Computed values

methylated a-SiO2 (SiOCH model) with 2.8 Si-CH3 and 1.4 OH per nm², reaction iPrOH → OiPr* + H* (by O-H scission, opening one of the surface's Si-O bonds; iPrOH = isopropanol), 1.45 nm² cell, gas at 10 Pa by transition-state theory on ωB97M-V//r²SCAN+rVV10 (remark: r2SCAN+rVV10 missed its lab check on sticking probabilities; one patch of a glass that a learned potential made; the slab may have a lower form; with estimated vibrations) => log10 of the first-order rate constant for reaction of the adsorbed species, in s⁻¹, at 250 °C -2.6